InGaZnO4 in a low-density amorphous state at 4.75 g/cm³, In atom (bonded to 5 O at 2.07 to 2.23 Å), pristine, quenched model 2 | r2SCAN with semicore states (remark: such values missed their lab check, which had only other elements; a learned potential made the glass; the sign means little, as η is near 1) | C_Q(¹¹⁵In) 227 MHz